Calculated properties

compound, space group, system, theory, remark, result
B2 AgLa, -, (001) in-plane biaxial strain of +2%, DFT (r2SCAN), -, average DOS within approximately ±0.2 eV of the Fermi level 0.906 states/eV per atom; average Fermi velocity 5.180 10⁵ m/s
ordered Sn0.5Ge0.5, "Imm2, #44", +3.6% uniaxial deformation along [010], LAK, -, average DOS within approximately ±0.2 eV of the Fermi level 0.040 states/eV per atom
ScRuGa2, "Fm-3m, #225", -, DFT (PBEsol), -, average DOS within approximately ±0.2 eV of the Fermi level 0.420 states/eV per atom; average Fermi velocity 5.440 10⁵ m/s
MnP4 (manganese tetraphosphide), "I4/mmm, #139", relaxed from I4/mmm, DFT (r2SCAN), not the ground state, average DOS within approximately ±0.2 eV of the Fermi level 0.432 states/eV per atom; spin polarization near the Fermi level -4.99 %; largest single-site spin moment (m_max) 2.732 μ_B
Cs2AuMnCl6, P-3m1, -, DFT (PBE), -, average DOS within approximately ±0.2 eV of the Fermi level 0.538 states/eV per atom; spin polarization near the Fermi level 79.50 %; largest single-site spin moment (m_max) 4.048 μ_B
SrHg2, "P6/mmm, #191", -, SCAN, -, average DOS within approximately ±0.2 eV of the Fermi level 0.543 states/eV per atom
Mn3WP2As2, "Pm, #6", (001) in-plane biaxial strain of +1.2%, DFT (r2SCAN), -, average DOS within approximately ±0.2 eV of the Fermi level 0.437 states/eV per atom; spin polarization near the Fermi level 1.35 %; largest single-site spin moment (m_max) 2.614 μ_B
YO (yttrium monoxide), "F-43m, #216", "biaxially strained by +2% in the (110) plane, cell otherwise fixed", DFT (PBEsol), -, average DOS within approximately ±0.2 eV of the Fermi level 0.805 states/eV per atom; average Fermi velocity 3.797 10⁵ m/s; strain energy 10.86 meV atom⁻¹; avg. in-plane stress (+ = tension) 4.884 GPa
Ta2Si3C3Sn2, "R3m, #160", -, rev-vdW-DF2, -, average DOS within approximately ±0.2 eV of the Fermi level 0.544 states/eV per atom
Sr2RuNbO6, "I4/m, #87", "uniaxial [110] strain of -3%, laterally clamped", DFT (PBE), -, average DOS within approximately ±0.2 eV of the Fermi level 0.308 states/eV per atom; spin polarization near the Fermi level -81.98 %; largest single-site spin moment (m_max) 0.791 μ_B
ordered RuCl2.5Br0.5, "Amm2, #38", (001) in-plane biaxial strain of +1.5%, rev-vdW-DF2, -, average DOS within approximately ±0.2 eV of the Fermi level 0.783 states/eV per atom; avg. in-plane stress (+ = tension) 1.031 GPa
HfCoNiSi2, "I-4m2, #119", under +1.2% shear between [001] and [110], DFT (PBE), -, average DOS within approximately ±0.2 eV of the Fermi level 0.536 states/eV per atom; spin polarization near the Fermi level 9.43 %; largest single-site spin moment (m_max) 0.524 μ_B
CaCd2, Imma, -, DFT (PBE), -, average DOS within approximately ±0.2 eV of the Fermi level 0.617 states/eV per atom
K2AgGaH6, "Fm-3m, #225", -, RPBE, -, average DOS within approximately ±0.2 eV of the Fermi level 0.100 states/eV per atom
SrNi2Ag3, P6/mmm, -, DFT (LDA), doubtful, average DOS within approximately ±0.2 eV of the Fermi level 0.554 states/eV per atom
Pb2HfRuO6, "I4/m, #87", (110) in-plane biaxial strain of -2.4%, DFT (PBE), -, average DOS within approximately ±0.2 eV of the Fermi level 0.285 states/eV per atom; spin polarization near the Fermi level -88.30 %; largest single-site spin moment (m_max) 1.400 μ_B
rock-salt SiC, Fm-3m, -, DFT (r2SCAN), -, average DOS within approximately ±0.2 eV of the Fermi level 0.101 states/eV per atom
PbSiGe2, "Pmm2, #25", at the lattice parameters of SnSiGe2, rSCAN, doubtful, average DOS within approximately ±0.2 eV of the Fermi level 0.032 states/eV per atom
Cs2MnFeS4, "Imm2, #44", (001) in-plane biaxial strain of -3%, DFT (PBE), not the ground state; doubtful, average DOS within approximately ±0.2 eV of the Fermi level 0.296 states/eV per atom; spin polarization near the Fermi level 6.79 %
ordered PtGe0.25Si0.75, "Pm, #6", -, DFT (r2SCAN), -, average DOS within approximately ±0.2 eV of the Fermi level 0.232 states/eV per atom
NaIn3, "Pm-3m, #221", -, LDA (VWN), doubtful, average DOS within approximately ±0.2 eV of the Fermi level 0.498 states/eV per atom; average Fermi velocity 10.14 10⁵ m/s
Ge3Pb2C3, "P3m1, #156", -, DFT (PBEsol), -, average DOS within approximately ±0.2 eV of the Fermi level 0.201 states/eV per atom
ordered ReTe1.5S0.5, -, sheet, DFT (PBEsol), -, average DOS within approximately ±0.2 eV of the Fermi level 0.229 states/eV per atom
ZrSeTe, -, sheet, DFT (PBEsol), -, average DOS within approximately ±0.2 eV of the Fermi level 0.222 states/eV per atom